Simulation summary

r²SCAN predicts that Ta on C's site in 4H-SiC (P63mc) (4H polytype, quasi-cubic (k) C site, charge +2, 1 unpaired electron, Ta relaxed off the site) has a shortest Ta–C distance among the neighbors of Ta and of its initial site of 2.31 Å, a longitudinal spring constant between tantalum and its nearest carbon atom among the neighbors of its relaxed and initial positions of 8.1 eV/Å², a distance r(Ta–Si) to the 2 nearest Si atoms adjacent to Ta or to its site before relaxation of 2.33 Å, a Ta–Si stretching force constant for the 2 nearest Si atoms among the neighbors of Ta and of its initial site of 17.0 eV/Å², a tantalum–silicon separation (3rd closest Si atom neighbouring Ta or its initial position) of 2.38 Å and a Ta–Si stretching force constant for the 3rd nearest Si among the neighbors of Ta and of its initial site of 11.9 eV/Å².